First-principles data

At the r2SCAN+rVV10, without spin-orbit coupling, at 300 K level, Ca2 Sb2 Sr1 (space group P-3m1) shows a density-of-states mass of the electrons of 1.48 mₑ and a density-of-states mass of the holes of 0.94 mₑ.